Simulation summary

At the PBEsol + Boltzmann transport with a constant mean free path level, La3Cd2As6 in C2/m (r2SCAN structure, axes b < c < a) (remark: not checked against measurements) shows an orbital contribution to the transverse MR ratio (3-axis avg., B·λ = 100 T·nm) of 4.2 %, an orbital contribution to the transverse MR ratio (3-axis avg., B·λ = 1000 T·nm) of 120 %, a longitudinal Lorentz-force magnetoresistance Δρ/ρ_0 (three-axis mean, B × mean free path = 100 T nm) of 3.7 % and a longitudinal Lorentz-force magnetoresistance Δρ/ρ_0 (three-axis mean, B × mean free path = 1000 T nm) of 84 %.

At the HSE06-D3(BJ)//r2SCAN+rVV10 level, the etch step (*N)2(*NH)SiF + FNO(g) → (*N)2SiF2 + *NH(NO) (FNO breaking the Si-N back bond (to *NH)) on β-Si3N4(0001) slab covered with 6.0 F/nm² and 6.0 NH/nm² (1.50 nm² cell) (remark: not checked against measurements) shows a ΔE_ads prior to reaction (< 0 when bound) of -0.25 eV and a relative energy of the product (separated reactants = 0) of 0.76 eV.

According to DFT (r2SCAN), a vacancy–Al defect pair (VC–AlSi) in 4H-carborundum (on the hexagonal site of Si and the quasi-cubic site of C, net spin 0 μB at charge -1 and 1 μB at charge -2, in a metastable form at charge -1) (remark: the spin is unsure; a lower electronic state was found; such energies were too low in their lab check) has a vertical defect-to-conduction-band transition energy, initial charge -2 of 0.56 eV and a classical (Franck-Condon) emission energy for radiative hole capture at charge -2 of 2.04 eV.

At the harmonic transition-state theory on RPBE//rev-vdW-DF2 level, H loss from SiH3N(C(CH3)(NCH(CH3)2))(CH(CH3)2)* to give SiH2N(C(CH3)(NCH(CH3)2))(CH(CH3)2)* + H* on CoSi2(110) (Co/Si-terminated) (remark: a lower, chelated state may have been missed; it probably has a faster way to split; the reactant is unbound in this method, so this means little) shows a log10 k_f(200 °C) in s⁻¹ of 13.0, a log10 k_f(300 °C) in s⁻¹ of 13.1 and a log10 k_f(400 °C) in s⁻¹ of 13.1.

According to r2SCAN+rVV10//rev-vdW-DF2, Al(CH3)3 on Al-precovered (17.2 nm⁻²), Al-terminated Al3Ta(110) (1.4 nm² cell) (remark: the same calculation in rev-vdW-DF2 missed its lab check on clean surfaces) has an adsorption energy ΔE_ads (exothermic negative) of -0.72 eV.

At the DFT (r2SCAN) level, Mn on Ti's site next to a vacancy of Ti in rock-salt TiN in Fm-3m (in the lowest form on its migration path) (remark: a rival form or path lies close; not checked against measurements) shows a lowest eigenvalue of the elastic dipole tensor (positive for lattice expansion) of -6.0 eV, an intermediate eigenvalue of the elastic dipole tensor (positive for lattice expansion) of -3.1 eV and a P_1 (elastic dipole principal values ordered P_1 ≥ P_2 ≥ P_3, positive for dilatation of the crystal) of -3.1 eV.

At the HSE06 on r2SCAN geometries level, an O atom (bonded to 2 In and 1 Zn; 3.44 Å from the defect) at an O vacancy (charge +2; the missing O was bonded to 1 Ga and 3 Zn; nearest metals Zn at 2.2 Å, Ga at 2.2 Å, Zn at 2.2 Å, Zn at 2.6 Å and Ga at 3.2 Å) in non-crystalline In–Ga–Zn oxide with [In]:[Ga]:[Zn] = 2:1:3 (remark: such values missed their lab check; a learned potential made the glass; includes a lasting rearrangement of the glass) shows a C_Q(¹⁷O) of 5.18 MHz.

At the r2SCAN+rVV10 level, one nitrogen atom on free-standing monolayer hexagonal BN with a six-atom pore (one missing hexagon) (remark: not checked against measurements; roughly relaxed, and needn't be a minimum or a saddle) shows an energy relative to the isolated atom, pinned at the widest channel's narrowest point of -0.20 eV.

According to r2SCAN+rVV10, the etch step CHF3(g) → CHF2 (on 3 W) + F (on 3 W) (CHF3 breaking its C-F bond) on bare W-terminated WC(0001) (0.88 nm² cell) has a Bader charge of the reacting C atom in the activated complex of 1.57 e and a Bader charge of the reacting F atom in the activated complex of -0.69 e.

According to r2SCAN ΔSCF on r2SCAN+rVV10 geometries, a Si atom (in Cl5Si2; bonded to 2 Cl and Si, and to Al of the surface) of reacted Si2Cl6 (split into Cl5Si2 (on Al) and Cl (on Al)) on bare Al(111) (coverage 0.91 per nm²) (remark: not checked against measurements; other products may be lower) has a Si 2p3/2 CLS (reference: Si bonded to 3 Cl and Si in Si2Cl6 gas, adsorbate-free surface WF added) of -4.07 eV, a ΔBE_initial(Si 2p3/2) vs Si bonded to 3 Cl and Si in gas-phase Si2Cl6 (adsorbate-free surface WF added) of -1.59 eV and a Si 2p3/2 binding-energy shift due to final-state screening (relative to Si with bonds to 3 Cl and Si in Si2Cl6 vapour, after adding the adsorbate-free surface's work function) of -2.48 eV.

At the r2SCAN+rVV10 level, the etch step *La + *OH + HF(g) → *La-F + H2O(g) (HF turning OH into H2O; once the site has reacted with 1 HF) on bare hexagonal La2O3(0001) (1.20 nm² cell) shows a zero-point contribution to ΔE_rxn from separated reactants to separated products of 0.01 eV.

At the hybrid DFT (HSE06) level, Zn at the Ti position (ZnTi) in rutile titanium(IV) oxide (net spin 1 μB at charge -1 and 0 μB at charge -2) (remark: one charge is never the lowest (negative U); depends on the cell's size; such values missed their lab check) shows a ħΩ (charge -1, -1/-2 configuration coordinate) of 29 meV, a reorganization energy in charge state -2, from the optimized geometry of charge state -1 of 1.49 eV, a mean number of phonons emitted (Huang–Rhys factor) on relaxing in charge state -2 from the charge -1 geometry of 40, a ħΩ (charge -2, -1/-2 configuration coordinate) of 33 meV and a 0 K emission peak width (FWHM) for capture of a CBM electron by the -1 charge state of 0.55 eV.

According to hybrid DFT (HSE06), Te-site Nb in free-standing 2H-MoTe2 single layer (remark: not checked against measurements) has a neutral defect formation energy, μ_Nb from bcc Nb, μ_Te from solid Te of 3.10 eV.

According to hybrid DFT (HSE06), nitrogen substituting for oxygen near the interface of amorphous SiO2 on amorphous InGaZnO4 (2.5 Å into the amorphous InGaZnO4 from interface 1, at a site bonded to 1 Ga + 1 In + 1 Zn) (remark: one site in one model) has a total spin magnetic moment (q = +2) of 1 μB, a nearest-neighbor distance of the N atom, to O, charge state +2 of 1.336 angstrom, an IAO partial charge on N (charge state +2) of -0.47 e and a Hirshfeld spin moment of the N atom carrying the most spin, charge state +2 of 0.60 μB.

According to harmonic transition-state theory on optB88-vdW//rev-vdW-DF2, the reaction Ru(Cp)* → Ru* + (Cp)* on Ru(10-15) (remark: the same calculation in rev-vdW-DF2 missed its lab check on barriers; an adsorbate's ring lies on the surface, and has nearly left its metal) has a log10 k_f(200 °C) in s⁻¹ of 2.6, a log10 k_f(300 °C) in s⁻¹ of 4.4 and a log10 k_f(400 °C) in s⁻¹ of 5.8.

At the rev-vdW-DF2 level, Al(N(CH3)2)F2 adsorbed on Al/Ru-terminated RuAl(110) shows a d(Al_ads–Ru_surf), shortest of 2.55 angstrom, a shortest adsorbate-surface Al-Al bond length of 2.76 angstrom, a d(N_ads–Ru_surf), shortest of 2.22 angstrom, a d(F_ads–Al_surf), shortest of 1.98 angstrom, a d(Al–N) in the adsorbate of 1.91 angstrom and a d(C–N) in the adsorbate of 1.48 angstrom.

According to rev-vdW-DF2, the dissociation of adsorbed Ni(C2H5)Cl into adsorbed NiCl and C2H5 on the Al-terminated NiAl(100) surface (remark: this method missed its lab check) has a barrier height from the adsorbed reactant to the transition state of 0.51 eV.

At the DFT (r2SCAN) level, interstitial Ga in amorphous HfO2 (charge +2, mean over cells' lowest sites) (remark: a learned potential made the glass; charge or spin leaves the guest in some cells) shows a Bader partial charge of gallium of 1.66 e and a total magnetic moment of 1 μB.

According to HSE06 ΔSCF on r2SCAN geometries, an O atom (of a hydroxyl; neighbours Zn at 1.87 Å (which has 4 O), Zn at 1.93 Å (4 O); H at 0.972 Å; 0.97 Å from the defect) at interstitial H (charge +1; as a hydroxyl; nearest metals Zn at 2.4 Å, Zn at 2.5 Å, Ga at 2.6 Å, Zn at 2.7 Å and Ga at 3.4 Å) in amorphous Ga-Zn oxide (Ga:Zn = 1:2) (remark: a learned potential made the glass; includes a lasting rearrangement of the glass; without the cell's charged background, about 0.2 eV higher per unit of positive charge) has a core-electron binding energy shift ΔCEBE of O 1s from the O mean in the defect-free film of 0.84 eV.

At the r2SCAN on HSE06 geometries level, Pd at the Zn position (PdZn) in zincite (zinc monoxide) (charge +2, spin 1, about C3v symmetry, nucleus: O with 4 Zn at 1.94 to 1.98 Å, 4.97 Å from the atom with the most spin, mean of 6 alike) shows a C_Q(¹⁷O) of -0.42 MHz and a local spin population from Voronoi analysis of 0.017 electrons.

According to r2SCAN ΔSCF on HSE06 geometries, an Al atom (bonded to 4 O at 1.78 to 1.91 Å and 1 Al at 2.75 Å; 1.8 Å from the defect's centre; 4.0 Å into the amorphous Al2O3 from the interface) at an O vacancy (charge 0; 2.6 Å into the amorphous Al2O3 from the interface) in a stack of β-Ga2O3(-201) capped with amorphous Al2O3 (remark: atoms' shifts narrowly missed their lab check; one small model of the interface; the glass has partly ordered; the frozen core made Al's shifts 12% off in test molecules) has an Al 2p core-level shift with respect to the mean binding energy in the interior of a-Al2O3 without the defect of -0.58 eV.

At the DFT (r2SCAN) level, niobium-doped rutile GeO2 (P42/mnm), 2.08% Ge-site substitution, 7.5×10²⁰ cm⁻³ (periodic array of neutral dopants, at the undoped r2SCAN lattice, no spin-orbit coupling) (remark: not checked against measurements) shows an average energy of the next-to-lowest majority-spin Nb d band within the conduction band, from the valence band edge of 4.22 eV, an onset of the second-lowest majority-spin Nb d-derived conduction-band level above the VBM of 4.19 eV, an upper edge of the second-lowest majority-spin Nb d resonance in the conduction band relative to the VBM of 4.23 eV, a filling fraction of the second-lowest Nb d level in the conduction band for the majority spin of 0.0 % and a localisation on Nb of the next-to-lowest majority-spin Nb d level in the conduction band of 76 %.

According to DFT (r2SCAN), an In atom (bonded to 5 O at 2.05 to 2.17 Å) in amorphous In2O3 (defect-free, quenched sample 6) (remark: such values missed their lab check, which had only other elements; a learned potential made the glass) has a ¹¹⁵In nuclear quadrupole coupling constant (C_Q) of -215 MHz and an EFG tensor asymmetry of 0.44.

At the DD-PBE0 level, (O2)_i in amorphous In–Ga–Zn–O (In:Ga:Zn = 1:1:2) (mean over sites beside voids, Fermi level at the conduction band minimum, against O2 gas) (remark: a learned potential made the glass; not checked against measurements, and a related check on crystals missed; without dispersion) shows a formation energy at charge -1 of -0.09 eV.